Computed values

compound  symmetry  theory  atomic volume [A^3/atom]
monoclinic In2GaAlP4  Cm  DFT-PBEsol  23